First-principles data

AuCuAl in Ama2, Pd substituting for Au, 1 in 12
functional: HSE12s
density of states within about 0.4 eV of the Fermi level: 0.220 states/eV per atom

rock-salt lutetium monosulfide, Cl atom occupying a S lattice site (Cl_S), with 12.5% chlorine
functional: optB88-vdW
remark: doubtful: the k-mesh, or the interpolation on it, may be too coarse
density of states within about 0.4 eV of the Fermi level: 0.413 states/eV per atom

tetragonal Sn₄PtIr in P4/mmm, no. 123, Cu atom occupying an Ir lattice site (Cu_Ir), 1 of 4 replaced
functional: LDA
remark: doubtful
density of states within about 0.4 eV of the Fermi level: 0.338 states/eV per atom

PdPt5NiSn in Pmmm
functional: r2SCAN
remark: doubtful: the average over energy may be far from the value at the Fermi level itself, and can even change the other way
density of states within about 0.4 eV of the Fermi level: 1.175 states/eV per atom

tetragonal W₃B₂ in P4/mbm, no. 127, P atom occupying a B lattice site (P_B), 1 of 12 replaced
functional: r2SCAN+SOC
density of states within about 0.4 eV of the Fermi level: 0.445 states/eV per atom

monoclinic Al₈Sc₃La in Cm, no. 8, Ti atom occupying a Sc lattice site (Ti_Sc) (next to 12 Al, 3 La and 1 Sc), 1 of 9 replaced
functional: r2SCAN+SOC
density of states within about 0.4 eV of the Fermi level: 0.538 states/eV per atom

Ag5Cu6Al in Cm, neutral Ag vacancy (next to 5 Ag, 2 Al and 5 Cu), 36-atom cell
functional: r2SCAN
density of states within about 0.4 eV of the Fermi level: 0.273 states/eV per atom

hexagonal Au₄Mg₆Sr in P6̄m2, no. 187, neutral Au vacancy (V_Au) (9-fold site), 33-site supercell
functional: r2SCAN
density of states within about 0.4 eV of the Fermi level: 0.407 states/eV per atom

Ti9VSi6 in P312
functional: HSE06
density of states within about 0.4 eV of the Fermi level: 0.400 states/eV per atom

orthorhombic RuV₁₂Ge₃ in Pmmm, no. 47, neutral Ge antisite on the vanadium site (Ge_V) (site 1 of 5), 32-site supercell
functional: PBEsol
density of states within about 0.4 eV of the Fermi level: 0.941 states/eV per atom

Sn5Ge9 in Imm2
functional: HSE06
density of states within about 0.4 eV of the Fermi level: 0.049 states/eV per atom

trigonal Cu₂AgSrSb₂ in P3̄m1, no. 164, La atom occupying a Sr lattice site (La_Sr), 1 of 4 replaced
functional: HSEsol
density of states within about 0.4 eV of the Fermi level: 0.307 states/eV per atom

K2PdNiH6 in P-3m1, neutral Ni interstitial, 30-atom cell
functional: r2SCAN+rVV10
density of states within about 0.4 eV of the Fermi level: 0.117 states/eV per atom

trigonal Ga₆RuSr₂ in P3̄, no. 147, Ge atom occupying a Ga lattice site (Ge_Ga), 1 of 18 replaced
functional: HISS
density of states within about 0.4 eV of the Fermi level: 0.292 states/eV per atom

W5Mo3 in R32, neutral Mo vacancy, 32-atom cell
functional: HISS
density of states within about 0.4 eV of the Fermi level: 0.378 states/eV per atom

monoclinic Ni₄Co₂Hf₃Si₆ in C2/m, no. 12, Pt atom occupying a Ni lattice site (Pt_Ni) (site 1 of 2), 1 of 12 replaced
functional: r2SCAN
density of states within about 0.4 eV of the Fermi level: 0.394 states/eV per atom
spin polarisation near the Fermi level: -5.71 %
net spin moment of the cell: 9.244 μB
largest spin moment on one atom: 1.039 μB